Computed values

formula & case & method & remark & result \\
\hline
non-crystalline Ga-Zn oxide of metal composition Ga:Zn = 5:1 & O atom (neighbours Ga at 1.83 Å (which has 3 O), Ga at 1.89 Å (5 O), Zn at 1.92 Å (4 O); 3.25 Å from the defect) at an O vacancy holding one H (charge 0; as H on metal; the missing O was bonded to 3 Ga; nearest metals Ga at 1.6 Å, Ga at 1.8 Å, Ga at 2.0 Å, Ga at 3.5 Å and Ga at 3.5 Å) & LAK on r2SCAN geometries & a learned potential made the glass; the structure isn't a minimum in HSE06; this form is never the stable one in HSE06 & l = 0 component of the spin population in the atom's PAW augmentation sphere 0.003 electrons; α minus β p-electron population in the atom's PAW sphere 0.054 electrons \\
a-In–Ga–Zn–O with cation ratio In:Ga:Zn = 2:1:3 & In atom (neighbours O at 2.03, 2.17, 2.20 and 2.27 Å; nearest metal Zn at 2.78 Å; 1.98 Å from the defect) with the most spin in its sphere at an O vacancy (charge +1; the missing O was bonded to 1 In and 2 Zn; nearest metals Zn at 1.6 Å, In at 2.0 Å, Zn at 2.5 Å, Zn at 3.3 Å and Zn at 3.4 Å) & r2SCAN & a learned potential made the glass; the structure isn't a minimum in HSE06; it may ionize in a larger cell; this form is never the stable one in HSE06 & l = 0 component of the spin population in the atom's PAW augmentation sphere 0.072 electrons; α minus β p-electron population in the atom's PAW sphere 0.051 electrons; d contribution to the atomic spin moment inside the PAW sphere 0.016 electrons \\
non-crystalline In-Zn oxide of metal composition In:Zn = 1:3 & O atom (neighbours Zn at 1.94 Å (which has 3 O), Zn at 2.07 Å (4 O), In at 2.12 Å (5 O), In at 2.22 Å (6 O); 2.93 Å from the defect) at an O vacancy (charge +1; the missing O was bonded to 1 In and 3 Zn; nearest metals Zn at 1.8 Å, Zn at 2.0 Å, Zn at 2.4 Å, In at 2.6 Å and Zn at 3.1 Å) & HSE06 on r2SCAN geometries & a learned potential made the glass; it may ionize in a larger cell; this form is never the stable one in HSE06 & l = 0 component of the spin population in the atom's PAW augmentation sphere 0.005 electrons; α minus β p-electron population in the atom's PAW sphere 0.030 electrons \\
InGaZnO$_4$ (amorphous, low density, 4.75 g/cm³) & O atom (neighbours Ga at 1.91 Å (which has 4 O), Zn at 1.95 Å (4 O), In at 2.15 Å (5 O), In at 2.49 Å (5 O); H at 2.24 Å; 2.24 Å from the defect) at interstitial H (charge 0; as H on metal; nearest metals In at 2.3 Å, In at 2.5 Å, In at 2.6 Å, Ga at 2.7 Å and In at 2.8 Å) & LAK on r2SCAN geometries & a learned potential made the glass; the structure isn't a minimum in HSE06; this form is never the stable one in HSE06 & l = 0 component of the spin population in the atom's PAW augmentation sphere 0.003 electrons; α minus β p-electron population in the atom's PAW sphere 0.078 electrons \\
amorphous In-Ga-Zn oxide (In:Ga:Zn = 2:1:2) & In atom (neighbours O at 2.07, 2.12, 2.13, 2.15 and 2.21 Å; nearest metal Ga at 3.16 Å; 6.45 Å from the defect) at an O vacancy holding one H (charge 0; as H on metal; the missing O was bonded to 1 In, 1 Ga and 1 Zn; nearest metals Ga at 1.8 Å, Zn at 1.9 Å, In at 2.7 Å, Zn at 3.0 Å and Zn at 3.3 Å) & LAK on r2SCAN geometries & a learned potential made the glass; it may ionize in a larger cell; this form is never the stable one in HSE06 & l = 0 component of the spin population in the atom's PAW augmentation sphere 0.004 electrons; α minus β p-electron population in the atom's PAW sphere 0.004 electrons; d contribution to the atomic spin moment inside the PAW sphere 0.001 electrons \\
non-crystalline Ga-Zn oxide of metal composition Ga:Zn = 2:1 & O atom (neighbours Ga at 1.84 Å (which has 4 O), Zn at 1.91 Å (4 O), Zn at 1.99 Å (5 O); 2.96 Å from the defect) at an O vacancy holding one H (charge 0; as H on metal; the missing O was bonded to 3 Ga; nearest metals Ga at 1.5 Å, Ga at 2.0 Å, Ga at 2.7 Å, Zn at 2.8 Å and Zn at 3.4 Å) & LAK on r2SCAN geometries & a learned potential made the glass; this form is never the stable one in HSE06 & l = 0 component of the spin population in the atom's PAW augmentation sphere 0.007 electrons; α minus β p-electron population in the atom's PAW sphere 0.080 electrons \\
non-crystalline In-Zn oxide of metal composition In:Zn = 2:1 & In atom (neighbours O at 2.17, 2.17, 2.21, 2.21, 2.32 and 2.33 Å; H at 2.30 Å; nearest metal Zn at 3.21 Å; 2.3 Å from the defect) at interstitial H (charge 0; as H on metal; nearest metals Zn at 1.7 Å, In at 2.3 Å, Zn at 2.4 Å, Zn at 2.6 Å and In at 3.2 Å) & LAK on r2SCAN geometries & a learned potential made the glass; the structure isn't a minimum in HSE06; this form is never the stable one in HSE06 & l = 0 component of the spin population in the atom's PAW augmentation sphere -0.004 electrons; α minus β p-electron population in the atom's PAW sphere -0.002 electrons; d contribution to the atomic spin moment inside the PAW sphere 0.004 electrons \\
a-In–Ga–Zn–O with cation ratio In:Ga:Zn = 1:3:2 & In atom (neighbours O at 2.07, 2.15, 2.21, 2.23 and 2.24 Å; nearest metal Zn at 3.16 Å; 5.44 Å from the defect) at an O vacancy (charge +1; the missing O was bonded to 1 In, 1 Ga and 1 Zn; nearest metals In at 2.3 Å, Zn at 2.3 Å, Ga at 2.6 Å, Zn at 3.2 Å and Ga at 3.6 Å) & LAK on r2SCAN geometries & a learned potential made the glass; it may ionize in a larger cell; this form is never the stable one in HSE06 & l = 0 component of the spin population in the atom's PAW augmentation sphere 0.003 electrons; α minus β p-electron population in the atom's PAW sphere 0.000 electrons; d contribution to the atomic spin moment inside the PAW sphere 0.000 electrons \\